V_O+NH near the interface of amorphous Al2O3 on amorphous InGaZnO4, 0.6 Å deep in a-Al2O3, measured from interface 1 / HSE06 (remark: one site in one model; shallow levels aren't counted; the passivant doesn't stay bonded at the defect) / q(E_F = E_VBM), a-InGaZnO4 2 e / stable defect charge for the Fermi level at the bottom of the conduction band of amorphous InGaZnO4 0.00 e
an O vacancy with added 2 H near the interface of amorphous SiO2 on amorphous InGaZnO4 (model 2), 1.7 Å into the amorphous SiO2 from interface 1 / HSE06 (remark: one site in one model; shallow levels aren't counted; the passivant doesn't stay bonded at the defect; includes a wider rearrangement of the stack; its depth differs with its charge) / q(E_F = E_VBM), a-InGaZnO4 4 e / stable defect charge for the Fermi level at the bottom of the conduction band of amorphous InGaZnO4 0.00 e